Computed values

crystal, case, method, remark, result
Al(hfac)(CH3)2 adsorbed on Rh(211), hfac: hexafluoroacetylacetonate, rev-vdW-DF2, "some starts fell apart, so it may be short-lived", Al-O bond length within the adsorbate 1.83 Å; longest C-F bond length within the adsorbate 1.37 Å
Al(CH3CH(CH2)CH3)2(CH3O) adsorbed on Al-terminated Al3Ta(110), -, rev-vdW-DF2, "a bond is so stretched that an adsorbate may be little more than its pieces; some starts fell apart, so it may be short-lived", Al-O bond length within the adsorbate 1.87 Å; C-O bond length within the adsorbate 1.43 Å
Al(dmap)(CH3)2 adsorbed on Al/Ni-terminated NiAl(110), dmap: 1-dimethylamino-2-propoxide, rev-vdW-DF2, -, Al-O bond length within the adsorbate 1.90 Å; C-O bond length within the adsorbate 1.45 Å; longest C-N bond length within the adsorbate 1.50 Å
Al(N(CH3)2)2(acac)(ads) on CoAl(110) (Al/Co termination), acac: acetylacetonate, rev-vdW-DF2, -, Al-O bond length within the adsorbate 1.80 Å; longest C-O bond length within the adsorbate 1.48 Å; longest Al-N bond length within the adsorbate 1.90 Å; longest C-N bond length within the adsorbate 1.49 Å